Calculated properties

CaLaIrGa intermetallic in #38 was studied in HSE06 hybrid DFT, where its average volume per atom equals 25 Å³/atom.
Within DFT (PBEsol), MgScZr intermetallic in #156 (remark: doubtful) is found to have a ⟨v_F⟩ of 2.118 10⁵ m/s.
Zr2N2Te in #194 (under 10 GPa) was studied in HSE06 hybrid DFT (remark: without LO-TO splitting), where its highest Γ-point phonon frequency equals 656 cm-1.
RuRhPt4Al6 intermetallic in #139 was studied in rev-vdW-DF2, where its average volume per atom equals 14 Å³/atom.